Relaxed structures from a DFT study of In on Zn's site at the Zn core of the 30° Shockley partial in ZnSe (F-43m)

They can include metastable forms and reference structures, such as a clean host or a free molecule. Learned potentials proposed many of the starting structures, and made any amorphous part.

The defect in the dipole's cell (InSe288Zn287, charge -1), relaxed in r2SCAN:
576
Lattice="21.4935 -19.6491 0.9503 20.2659 19.6491 -1.1305 0 0 16.0278" pbc="T T T"
Se 11.007 9.376 -0.544
Zn 27.238 10.264 -0.518
Se 27.235 12.693 -0.478
Se 15.689 6.109 -0.384
Se 22.664 6.132 -0.361
Zn 18 6.923 -0.353
Zn 24.962 6.967 -0.43
Se 17.988 9.382 -0.377
Se 24.938 9.41 -0.433
Zn 13.334 10.166 -0.433
Zn 20.302 10.208 -0.377
Se 13.366 12.636 -0.415
Zn 22.632 13.499 -0.381
Zn 22.728 3.684 -0.294
Se 20.316 12.661 -0.347
Zn 15.691 13.452 -0.348
Se 22.668 15.947 -0.308
Zn 18.083 16.753 -0.248
Zn 20.601 0.406 -0.103
Zn 13.689 0.388 -0.039
Se 16.161 -3.696 0.146
Zn 18.447 -2.868 0.079
Zn 25.433 -2.874 0.094
Se 30.207 -3.616 0.2
Se 13.918 -6.972 0.335
Zn 30.191 -6.113 0.309
Zn 11.544 -2.867 0.29
Zn 9.291 -6.148 0.547
Se 9.271 -3.732 0.619
Zn 32.559 -2.923 0.591
Se 37.244 -3.734 0.693
Zn 4.726 -2.849 0.755
Se 39.732 -0.436 0.841
Se 4.811 -0.4 0.862
Se 32.796 -0.433 0.933
Zn 37.464 0.411 0.917
Zn 2.547 0.43 0.965
Zn 9.391 0.278 1.05
Se 37.596 2.863 1.089
Zn 5.123 3.678 1.197
Zn 33.088 3.789 1.225
Se 33.065 6.208 1.283
Zn 30.749 0.669 1.358
Se 9.816 2.761 1.365
Zn 7.52 6.901 1.396
Se 30.758 3.033 1.452
Se 12.165 6.044 1.531
Zn 28.409 7.037 1.459
Se 28.404 9.461 1.475
Zn 26.085 13.515 1.538
Zn 12.171 3.535 1.585
Zn 26.159 3.723 1.632
Se 26.127 6.161 1.577
Zn 14.48 6.877 1.61
Zn 21.488 6.945 1.64
Se 14.497 9.352 1.578
Se 21.466 9.394 1.623
Zn 16.815 10.176 1.626
Zn 23.774 10.227 1.576
Se 23.775 12.67 1.612
Se 16.95 2.847 1.714
Se 23.892 2.859 1.722
Zn 19.246 3.667 1.728
Se 19.184 6.12 1.655
Se 16.844 12.64 1.654
Zn 19.165 13.471 1.665
Se 19.219 15.927 1.745
Zn 21.544 16.774 1.713
Se 21.777 -0.42 1.912
Se 28.704 -0.407 1.864
Zn 17.136 0.397 1.902
Zn 24.058 0.413 1.876
Se 14.871 -0.43 1.966
Se 24.254 -16.764 2.116
Se 19.628 -3.685 2.091
Se 26.643 -3.67 2.127
Zn 14.969 -2.873 2.137
Zn 21.929 -2.871 2.071
Zn 19.648 -15.946 2.153
Se 19.707 -13.494 2.22
Se 26.662 -13.501 2.226
Zn 22.03 -12.671 2.196
Se 22.046 -10.214 2.213
Zn 24.368 -9.405 2.225
Se 17.385 -6.951 2.231
Se 24.359 -6.941 2.185
Zn 19.689 -6.134 2.177
Zn 26.681 -6.142 2.226
Zn 28.97 -2.886 2.162
Zn 15.121 -12.649 2.304
Se 29.021 -10.259 2.312
Se 15.104 -10.215 2.336
Zn 17.414 -9.394 2.254
Se 31.355 -6.951 2.337
Zn 12.748 -6.14 2.339
Se 12.701 -3.721 2.288
Zn 31.34 -9.439 2.394
Zn 10.459 -9.391 2.487
Se 10.445 -6.967 2.535
Zn 33.692 -6.183 2.525
Se 33.739 -3.706 2.605
Zn 8.135 -2.823 2.633
Se 5.829 -3.706 2.741
Zn 36.091 -2.906 2.693
Se 36.244 -0.44 2.884
Zn 6.02 0.371 2.87
Zn 40.879 0.417 2.852
Se 8.228 -0.463 2.981
Se 1.396 -0.416 2.964
Zn 33.99 0.451 2.957
Zn 36.475 3.708 3.101
Se 6.265 2.844 3.2
Se 34.152 2.884 3.214
Zn 31.907 7.017 3.305
Zn 8.665 3.506 3.382
Se 8.673 6.035 3.403
Se 29.584 6.231 3.446
Zn 29.553 3.817 3.465
Zn 10.989 6.877 3.511
Se 11.005 9.368 3.461
Zn 27.236 10.267 3.488
Se 27.235 12.694 3.528
Se 13.431 2.797 3.628
Se 27.325 2.892 3.642
Se 15.688 6.099 3.622
Se 22.658 6.134 3.646
Zn 24.952 6.977 3.582
Se 17.99 9.376 3.631
Se 24.935 9.417 3.575
Zn 13.328 10.176 3.569
Zn 20.304 10.203 3.632
Se 13.357 12.651 3.583
Zn 22.634 13.496 3.627
Se 20.428 2.853 3.744
Zn 15.725 3.634 3.694
Zn 22.714 3.687 3.714
Zn 17.999 6.917 3.654
Se 20.319 12.656 3.662
Zn 15.686 13.458 3.655
Se 22.672 15.943 3.703
Zn 27.486 0.462 3.836
Zn 18.076 16.757 3.754
Se 11.44 -0.514 3.859
Se 18.308 -0.423 3.921
Se 25.234 -0.422 3.894
Zn 20.586 0.405 3.891
Zn 13.647 0.323 3.974
Se 20.777 -16.777 4.149
Zn 23.111 -15.947 4.124
Se 16.15 -3.692 4.148
Se 23.119 -3.683 4.089
Zn 18.439 -2.87 4.082
Zn 25.43 -2.877 4.109
Se 23.176 -13.488 4.196
Zn 18.562 -12.67 4.23
Zn 25.509 -12.681 4.223
Se 25.531 -10.213 4.234
Zn 20.883 -9.403 4.217
Se 20.863 -6.949 4.184
Se 27.866 -6.938 4.246
Zn 16.209 -6.132 4.234
Zn 23.176 -6.14 4.181
Se 30.207 -3.623 4.222
Se 16.245 -13.496 4.298
Se 18.568 -10.221 4.253
Zn 13.939 -9.398 4.348
Zn 27.862 -9.417 4.297
Se 13.912 -6.967 4.337
Zn 30.192 -6.12 4.322
Zn 11.562 -2.847 4.33
Se 11.624 -10.206 4.476
Zn 9.287 -6.134 4.558
Se 9.271 -3.724 4.617
Zn 32.558 -2.909 4.606
Se 37.235 -3.727 4.691
Zn 4.728 -2.851 4.766
Se 39.692 -0.43 4.833
Se 4.816 -0.402 4.885
Se 32.769 -0.423 4.934
Zn 37.409 0.408 4.901
Zn 2.554 0.428 4.977
Se 37.582 2.859 5.093
Zn 5.114 3.682 5.19
Zn 33.076 3.78 5.242
Se 33.059 6.201 5.294
Zn 30.728 0.668 5.44
Se 9.897 2.767 5.438
Zn 7.515 6.913 5.372
Se 30.743 3.034 5.453
Se 12.184 6.088 5.537
Zn 28.405 7.035 5.458
Se 28.402 9.459 5.475
Zn 26.092 13.52 5.545
Zn 12.204 3.605 5.583
Zn 26.147 3.726 5.641
Se 26.122 6.163 5.578
Zn 14.501 6.898 5.613
Se 14.502 9.369 5.579
Se 21.468 9.394 5.634
Zn 16.821 10.184 5.63
Zn 23.776 10.23 5.589
Se 23.78 12.674 5.622
Se 16.948 2.846 5.72
Se 23.881 2.859 5.722
Zn 19.245 3.664 5.74
Se 19.184 6.119 5.665
Zn 21.488 6.943 5.653
Se 16.845 12.646 5.655
Zn 19.166 13.474 5.669
Se 19.216 15.93 5.744
Zn 21.541 16.776 5.716
Zn 10.273 0.278 5.768
Se 21.749 -0.427 5.906
Se 28.676 -0.418 5.855
Zn 17.14 0.397 5.917
Zn 24.02 0.413 5.863
Se 14.876 -0.434 5.984
Se 24.251 -16.765 6.124
Se 19.62 -3.69 6.094
Se 26.635 -3.674 6.14
Zn 21.919 -2.875 6.076
Zn 19.639 -15.949 6.159
Se 19.702 -13.497 6.227
Se 26.659 -13.498 6.227
Zn 22.026 -12.675 6.204
Se 22.043 -10.217 6.221
Zn 24.366 -9.409 6.234
Se 17.38 -6.955 6.234
Se 24.356 -6.946 6.194
Zn 19.684 -6.138 6.183
Zn 26.677 -6.146 6.24
Zn 14.979 -2.874 6.155
Zn 28.963 -2.892 6.186
Zn 15.113 -12.651 6.314
Se 29.02 -10.252 6.309
Se 15.099 -10.217 6.342
Zn 17.409 -9.397 6.26
Se 31.356 -6.955 6.346
Se 12.713 -3.736 6.306
Zn 31.343 -9.442 6.401
Zn 12.751 -6.156 6.355
Zn 10.458 -9.397 6.496
Se 10.444 -6.973 6.538
Zn 33.69 -6.174 6.531
Se 33.732 -3.698 6.615
Zn 8.165 -2.857 6.653
Zn 36.083 -2.902 6.697
Se 5.844 -3.696 6.75
Zn 40.867 0.417 6.837
Se 8.216 -0.437 6.91
Se 36.226 -0.437 6.886
Zn 5.987 0.445 6.881
Se 1.384 -0.415 6.962
Zn 33.96 0.44 6.999
Zn 36.456 3.704 7.107
Se 6.277 2.887 7.198
Se 34.138 2.88 7.227
Zn 31.901 7.01 7.321
Zn 8.674 3.624 7.37
Se 8.667 6.105 7.398
Se 29.574 6.243 7.445
Zn 29.539 3.828 7.47
Zn 11.001 6.889 7.527
Se 11.008 9.377 7.473
Zn 27.237 10.264 7.493
Se 27.236 12.692 7.535
Se 13.443 2.828 7.634
Se 27.308 2.892 7.634
Se 15.69 6.108 7.631
Zn 24.96 6.967 7.597
Se 17.989 9.381 7.638
Se 24.938 9.409 7.584
Zn 13.332 10.177 7.574
Zn 20.303 10.207 7.64
Se 13.362 12.648 7.582
Zn 22.632 13.498 7.635
Zn 15.746 3.646 7.708
Zn 22.727 3.681 7.733
Se 22.664 6.129 7.656
Zn 18.002 6.923 7.664
Se 20.316 12.66 7.668
Zn 15.69 13.458 7.659
Se 22.668 15.946 7.707
Zn 27.41 0.458 7.787
Se 20.436 2.852 7.755
Zn 18.079 16.756 7.756
Se 11.451 -0.467 7.938
Se 18.318 -0.424 7.932
Se 25.166 -0.431 7.876
Zn 20.596 0.403 7.907
Zn 13.692 0.388 7.977
Zn 23.107 -15.948 8.132
Se 23.104 -3.691 8.095
Zn 18.444 -2.871 8.091
Zn 25.413 -2.879 8.118
Se 20.773 -16.777 8.152
Se 23.176 -13.489 8.203
Zn 18.556 -12.673 8.237
Zn 25.512 -12.687 8.232
Se 25.532 -10.219 8.242
Zn 20.878 -9.407 8.224
Se 20.855 -6.954 8.191
Zn 16.211 -6.138 8.242
Zn 23.168 -6.146 8.188
Se 16.158 -3.699 8.159
Se 30.213 -3.624 8.228
Se 16.239 -13.499 8.305
Se 18.563 -10.224 8.259
Zn 27.866 -9.429 8.307
Se 13.916 -6.976 8.349
Se 27.868 -6.948 8.255
Zn 30.192 -6.115 8.329
Zn 11.545 -2.867 8.305
Zn 13.938 -9.405 8.359
Se 11.623 -10.21 8.484
Zn 9.291 -6.148 8.562
Se 9.272 -3.732 8.633
Zn 32.562 -2.85 8.619
Se 37.241 -3.729 8.688
Zn 4.726 -2.85 8.77
Se 39.713 -0.432 8.828
Se 4.811 -0.401 8.875
Zn 37.436 0.41 8.879
Se 32.712 -0.393 8.953
Zn 2.546 0.429 8.976
Zn 9.393 0.278 9.067
Se 37.579 2.859 9.093
Zn 5.124 3.678 9.211
Zn 33.024 3.756 9.255
Se 33.058 6.189 9.303
Se 9.817 2.761 9.38
Se 30.704 3.037 9.425
Zn 7.52 6.9 9.41
Se 12.165 6.044 9.545
Zn 28.408 7.036 9.466
Se 28.403 9.462 9.483
Zn 12.172 3.535 9.6
Se 26.133 6.145 9.592
Zn 14.48 6.879 9.621
Se 14.495 9.355 9.585
Se 21.467 9.392 9.64
Zn 16.813 10.18 9.638
Zn 23.776 10.226 9.595
Se 23.774 12.668 9.628
Zn 26.085 13.513 9.553
Se 16.954 2.846 9.73
Se 23.904 2.856 9.741
Zn 19.251 3.664 9.748
Zn 26.187 3.699 9.676
Se 19.187 6.119 9.672
Zn 21.491 6.942 9.66
Se 16.84 12.644 9.664
Zn 19.161 13.474 9.677
Zn 21.539 16.776 9.724
Se 28.53 -0.453 9.757
Se 19.213 15.931 9.753
Se 21.761 -0.426 9.926
Zn 17.142 0.396 9.92
Zn 24.041 0.409 9.89
Zn 30.684 0.649 9.905
Se 14.876 -0.43 9.982
Se 24.254 -16.765 10.13
Se 19.62 -3.69 10.105
Se 26.614 -3.697 10.142
Zn 21.919 -2.876 10.086
Zn 19.632 -15.951 10.163
Se 19.7 -13.499 10.231
Se 26.662 -13.502 10.24
Zn 22.023 -12.678 10.209
Se 22.039 -10.221 10.226
Zn 24.361 -9.415 10.239
Se 17.38 -6.957 10.245
Se 24.347 -6.955 10.199
Zn 26.668 -6.158 10.242
Zn 19.684 -6.139 10.192
Zn 14.971 -2.873 10.151
Zn 28.927 -2.868 10.156
Zn 15.107 -12.659 10.323
Se 29.021 -10.259 10.325
Zn 17.408 -9.4 10.269
Se 12.702 -3.721 10.302
Se 15.1 -10.223 10.351
Zn 31.339 -9.436 10.411
Se 31.356 -6.949 10.355
Zn 12.748 -6.14 10.354
Zn 10.459 -9.391 10.503
Se 10.445 -6.967 10.548
Zn 33.696 -6.184 10.529
Se 33.756 -3.716 10.598
Zn 8.134 -2.824 10.647
Zn 36.102 -2.906 10.7
Se 5.829 -3.708 10.756
Zn 40.867 0.416 10.847
Se 36.308 -0.449 10.872
Zn 6.018 0.37 10.885
Se 8.227 -0.464 10.996
Se 1.387 -0.415 10.97
Zn 34.029 0.359 10.951
Zn 36.438 3.688 11.109
Se 6.264 2.843 11.214
Se 34.13 2.834 11.22
Zn 31.907 7.021 11.318
Zn 8.664 3.506 11.396
Se 8.672 6.034 11.417
Zn 29.612 3.855 11.484
Se 29.58 6.267 11.461
Zn 10.988 6.876 11.525
Se 11.004 9.367 11.476
Zn 27.239 10.262 11.502
Se 27.236 12.69 11.542
Se 13.431 2.797 11.642
Se 15.688 6.101 11.634
Zn 24.965 6.966 11.599
Se 17.988 9.379 11.643
Se 24.939 9.409 11.59
Zn 13.329 10.171 11.579
Zn 20.302 10.206 11.645
Se 13.358 12.642 11.591
Zn 22.631 13.498 11.641
Se 27.377 2.854 11.658
Zn 15.725 3.635 11.707
Zn 22.729 3.679 11.736
Se 22.666 6.129 11.663
Zn 17.999 6.919 11.667
Se 20.315 12.66 11.674
Zn 15.684 13.458 11.669
Se 22.667 15.946 11.716
Zn 27.465 0.38 11.827
Se 20.439 2.852 11.763
Zn 18.075 16.757 11.767
Se 11.441 -0.514 11.872
Se 18.317 -0.421 11.942
Se 25.194 -0.435 11.915
Zn 20.598 0.403 11.919
Zn 13.649 0.323 11.988
Zn 23.105 -15.949 12.135
Se 23.105 -3.693 12.104
Zn 18.44 -2.869 12.099
Zn 25.414 -2.885 12.123
Se 20.771 -16.778 12.156
Se 23.174 -13.489 12.209
Zn 18.555 -12.679 12.243
Zn 25.508 -12.681 12.237
Se 25.533 -10.214 12.248
Zn 20.878 -9.409 12.231
Se 20.857 -6.956 12.198
Zn 16.21 -6.13 12.249
Zn 23.169 -6.148 12.195
Se 16.152 -3.69 12.164
Se 30.226 -3.586 12.219
Se 16.241 -13.51 12.309
Se 18.564 -10.228 12.266
Zn 27.865 -9.413 12.311
Se 27.873 -6.934 12.259
Zn 30.194 -6.087 12.33
Zn 11.562 -2.847 12.344
Zn 13.941 -9.395 12.362
Se 13.914 -6.964 12.351
Se 11.628 -10.2 12.49
In 30.786 0.627 12.46
Zn 9.287 -6.133 12.572
Se 9.271 -3.724 12.631
Zn 32.617 -2.94 12.624
Se 37.236 -3.728 12.707
Zn 4.725 -2.852 12.779
Se 39.714 -0.431 12.845
Se 4.809 -0.402 12.897
Zn 37.432 0.404 12.91
Zn 2.545 0.428 12.987
Se 33.085 -0.535 13.053
Se 37.58 2.858 13.097
Zn 5.111 3.682 13.203
Zn 33.08 3.787 13.239
Se 33.077 6.212 13.302
Zn 7.513 6.913 13.386
Se 9.896 2.767 13.451
Se 30.766 3.088 13.508
Zn 28.41 7.035 13.481
Se 28.404 9.46 13.496
Zn 12.203 3.605 13.596
Zn 26.19 3.699 13.633
Se 12.183 6.087 13.55
Se 26.135 6.145 13.595
Zn 14.5 6.898 13.625
Se 14.501 9.368 13.593
Se 21.468 9.395 13.645
Zn 16.819 10.185 13.644
Zn 23.777 10.23 13.599
Se 23.779 12.674 13.634
Zn 26.092 13.518 13.558
Se 16.948 2.848 13.733
Se 23.908 2.858 13.744
Se 19.184 6.121 13.677
Zn 21.49 6.944 13.662
Se 16.843 12.647 13.671
Zn 19.163 13.476 13.683
Zn 21.538 16.777 13.732
Zn 10.269 0.277 13.778
Zn 19.246 3.666 13.751
Se 19.213 15.931 13.762
Se 21.772 -0.422 13.938
Se 28.714 -0.39 13.89
Zn 17.142 0.399 13.932
Zn 24.052 0.412 13.908
Se 14.878 -0.432 13.999
Se 24.247 -16.766 14.136
Se 19.624 -3.686 14.11
Se 26.64 -3.676 14.144
Zn 21.924 -2.872 14.093
Zn 19.635 -15.952 14.167
Se 19.703 -13.498 14.239
Se 26.658 -13.498 14.241
Zn 22.026 -12.676 14.216
Se 22.044 -10.218 14.234
Zn 24.367 -9.408 14.247
Se 17.384 -6.951 14.249
Se 24.357 -6.946 14.206
Zn 19.688 -6.134 14.198
Zn 26.679 -6.143 14.247
Zn 14.98 -2.872 14.17
Zn 28.955 -2.836 14.164
Zn 15.125 -12.645 14.323
Se 29.018 -10.252 14.324
Zn 17.415 -9.393 14.274
Se 12.714 -3.734 14.32
Se 15.107 -10.211 14.355
Zn 31.339 -9.44 14.412
Se 31.353 -6.952 14.355
Zn 12.752 -6.154 14.368
Zn 10.459 -9.394 14.508
Se 10.445 -6.97 14.552
Zn 33.699 -6.214 14.553
Se 33.76 -3.751 14.647
Zn 8.164 -2.857 14.666
Zn 36.098 -2.909 14.723
Se 5.843 -3.697 14.763
Se 8.213 -0.437 14.922
Se 36.328 -0.449 14.938
Zn 5.983 0.445 14.893
Zn 40.866 0.417 14.861
Se 1.384 -0.414 14.98
Zn 34.091 0.465 15.053
Zn 36.487 3.712 15.121
Se 6.275 2.887 15.211
Se 34.17 2.897 15.236
Zn 31.909 7.017 15.318
Zn 8.672 3.623 15.383
Se 8.665 6.104 15.412
Zn 29.558 3.832 15.499
Se 29.584 6.247 15.477
Zn 11 6.887 15.54
Se 13.441 2.828 15.647
Se 27.334 2.892 15.669
Zn 15.744 3.647 15.719
Zn 27.5 0.458 15.846
Se 20.437 2.854 15.766
Se 11.448 -0.467 15.949
Se 18.323 -0.421 15.948
Se 25.242 -0.419 15.922
Zn 23.106 -15.948 16.146
Se 23.121 -3.681 16.11
Se 20.771 -16.776 16.165
Se 23.177 -13.488 16.217
Zn 25.513 -12.685 16.246
Zn 20.885 -9.4 16.237
Se 20.864 -6.947 16.205
Zn 23.177 -6.138 16.2
Se 16.253 -13.492 16.318
Zn 18.568 -12.667 16.251
Se 18.57 -10.218 16.273
Se 25.533 -10.217 16.256
Zn 27.866 -9.426 16.321
Se 27.869 -6.943 16.266
Zn 16.214 -6.135 16.256
Zn 13.942 -9.401 16.369
Se 11.626 -10.204 16.497
